{"compound": "Ni5MnAs", "space_group": "P4/mmm, #123", "method": "r2SCAN", "mean Bader basin volume (Mn) [Å³]": 10.3, "mean Bader basin volume (Ni) [Å³]": 11.8, "mean Bader basin volume (As) [Å³]": 14.9}
{"compound": "Ga3AlP4", "space_group": "P-43m", "method": "r2SCAN", "mean Bader basin volume (Ga) [Å³]": 14.8, "mean Bader basin volume (Al) [Å³]": 6.3, "mean Bader basin volume (P) [Å³]": 28.1}
{"compound": "Hg(PF6)Cl", "space_group": "C2", "method": "r²SCAN+rVV10", "mean Bader basin volume (Hg) [Å³]": 20.6, "mean Bader basin volume (P) [Å³]": 2.2, "mean Bader basin volume (Cl) [Å³]": 25.2, "mean Bader basin volume (F) [Å³]": 13.6}
{"compound": "AgBa5Si2", "space_group": "I4/mcm, #140", "method": "r2SCAN", "mean Bader basin volume (Ba) [Å³]": 36.1, "mean Bader basin volume (Ag) [Å³]": 54.2, "mean Bader basin volume (Si) [Å³]": 39.2}
{"compound": "Ge2SiS6", "space_group": "Ibam, #72", "method": "r2SCAN", "mean Bader basin volume (Ge) [Å³]": 13.3, "mean Bader basin volume (Si) [Å³]": 5.8, "mean Bader basin volume (S) [Å³]": 30.5}
{"compound": "C16H12I2N4", "space_group": "P2_1/c, #14", "method": "r²SCAN+rVV10", "mean Bader basin volume (C) [Å³]": 10.6, "mean Bader basin volume (H) [Å³]": 6.6, "mean Bader basin volume (N) [Å³]": 14.7, "mean Bader basin volume (I) [Å³]": 43.6}
{"compound": "γ-InSe", "space_group": "R3m", "method": "r²SCAN+rVV10", "mean Bader basin volume (In) [Å³]": 24.6, "mean Bader basin volume (Se) [Å³]": 34.3}
{"compound": "Pt2PdCa8", "space_group": "Cm, #8", "method": "r2SCAN", "mean Bader basin volume (Ca) [Å³]": 20.1, "mean Bader basin volume (Pd) [Å³]": 54.7, "mean Bader basin volume (Pt) [Å³]": 58.2}